Within r2SCAN, Sr2MgIn (Cmcm) is found to have a volume of 35 Å³/atom.

indium β-alumina (InAl₁₁O₁₇) was studied in r2SCAN, where its shear modulus equals 84.5 GPa, its Young's modulus equals 217 GPa, its Poisson ratio equals 0.29, its density equals 3.66 g/cm³, its hydrostatic bulk modulus equals 169 GPa and its universal anisotropy index equals 0.73.

Ni₈Au (I4/mmm, tetragonal) was studied in r2SCAN, where its mean Bader charge (Ni) equals 0.07 e and its mean Bader charge (Au) equals -0.59 e.

Mn₂NiRhN (P4/mmm, tetragonal) was studied in r2SCAN, where its field gradient Vzz (Mn) equals -5.90 ×10²¹ V/m², its field gradient's asymmetry (Mn) equals 0.03, its quadrupole coupling size (Mn) equals 47.1 MHz, its highest NQR line (Mn) equals 14.1 MHz, its field gradient Vzz (Ni) equals 1.61 ×10²¹ V/m² and its field gradient's asymmetry (Ni) equals 0.00.

Eu(BF₄)Cl (Pmn2₁, orthorhombic) was studied in r2SCAN, where its electrons per atom (filled shells, Eu 5d) equals 0.7, its band centre from the valence band top (filled shells, Eu 5d) equals -6.74 eV, its electrons per atom (filled shells, Eu 4f) equals 7.0, its band centre from the valence band top (filled shells, Eu 4f) equals -0.06 eV, its electrons per atom (filled shells, B 2p) equals 0.8 and its band centre from the valence band top (filled shells, B 2p) equals -10.95 eV.

Sr2Fe2F10·H2O (Cmce) was studied in r²SCAN+U, where its quadrupole coupling size (H) equals 0.221 MHz and its highest NQR line (H) equals 0.173 MHz.

Within HSE06, CsK2Sb (Fm-3m) is found to have a calculated least direct gap of 1.77 eV, a calculated band gap with spin-orbit coupling of 1.60 eV and a calculated least direct gap with spin-orbit coupling of 1.60 eV. As measured, it has a band gap of 1.0 eV and a band gap of 1.0 eV (cubic, p-type photocathode).

Within r²SCAN+rVV10, Cs₃In₂I₅Br₂ (I4/mmm, tetragonal) is found to have a daylight through a 10 nm film of 91 %, a width of hyperbolic range of 0.51 eV and a mean interband ε2 from 800 to 2500 nm of 0.96.